Formula; System; Method; Remark; E_seg vs. substitutional solute in bulk Cu (E_seg < 0: segregation favored) [eV]
Ge at the Σ3 (112)[1-10] symmetric tilt grain boundary in fcc Cu; substituting for Cu 2.5 Å from the boundary plane, one solute atom per 0.63 nm²; r²SCAN; this method missed its lab check; -0.07